DFT results

Crystal & Symmetry & Theory & Remark & Orientationally averaged effective hole mass (harmonic average) [m₀] \\
\hline
Cs6BiSbTe6 & No. 160 & WC & - & 1.323 \\
SnGeSeTe & R3m & LAK & doubtful & 0.179 \\